PET-OMAD-S (machine-learned potential) gives ZrN [Fm-3m, #225] (lattice parameters set to TiN values) a B0 of 655 GPa. In the lab, unstrained ZrN (cubic rocksalt, Fm-3m) shows a bulk modulus of 249 GPa.
DFT (PBEsol) gives Mo3AgS3 [P63/m] (remark: doubtful: it includes the strain energy of another functional's geometry) a heat of formation of -0.47 eV/atom.
DFT (PBE) gives W2PtNi [Pmmm, #47] (ε_biax = +1% in the (001) plane) a minimum optical phonon frequency ω_min at the Γ point (imaginary modes negative) of 75.17 1/cm.
MS2 predicts that ZnTe [P63/mmc, #194] (lattice parameters set to MnTe values) has a near-Fermi-level density of states (DOS, window half-width ≈ 0.2 eV) of 0.288 states/eV per atom and an average vF of 4.615 10⁵ m/s.
PET-OMat-S (machine-learned potential) predicts that MoCo2 [P63/mmc] has a heat of formation of 0.02 eV/atom.
DFT (PBE) gives Sn7C [P-43m, #215] (ε_biax = -1.5% in the (001) plane) (remark: without LO-TO splitting) a highest optical phonon frequency at Γ of 416 1/cm.
MACE-MPA-0 (machine-learned potential) predicts that Al3PAsSb [Cm, #8] has a mean atomic volume of 24.2 Å³/atom.
r2SCAN meta-GGA gives W3Ge2Si4 [Cm] (+2.25% biaxial strain in the (001) plane) a calculated bandgap energy of 0.00 eV.
PET-OMat-S (machine-learned potential) predicts that IrPd7Ge2Si6 [Pm, #6] has a mean atomic volume of 15.4 Å³/atom.
CHGNet 0.3.0 (machine-learned potential) predicts that Ba2LaTaO6 [C2/m, #12] has a mean atomic volume of 16.6 Å³/atom.
DFT (PBEsol) gives GeSi2 [C2/m, #12] (+3.6% axial strain in the [100] direction) an E_strained − E_unstrained of 13.06 meV per atom and a stress along the uniaxial loading direction (positive for tension) of 5.506 GPa.
r2SCAN+D3(BJ)-ATM gives CuAlTi2O6 [R3, #146] (remark: doubtful) an ε∞ (isotropic average) of 8.217 and a long-wavelength refractive index n∞ averaged over polarisation directions of 2.867.
DFT (PBEsol) gives Mg4H7F [Amm2, #38] (uniaxially strained by -1.5% along [010], zero transverse strain) a mean nearest-neighbor separation of 1.917 angstrom, a smallest first-neighbour distance of hydrogen of 1.902 angstrom and a longest H bond length in the first coordination shell of 1.963 angstrom.
PBE+D3(BJ) predicts that ordered WS1.5Se0.5 [Pmm2, #25] has a mean atomic volume of 18.1 Å³/atom.
PBE+D3(BJ) gives SbRb3 [Fm-3m, #225] (lattice parameters set to SbK3 values) a calculated bandgap energy of 1.10 eV. In experiments on SbRb3 (cubic, Li3Bi type, Fm-3m), the band gap is 1.0 eV (p-type).
DFT (PBE) predicts that ordered LiTa0.5Nb0.5O3 [R3, #146] has a calculated direct gap Eg,dir of 3.564 eV.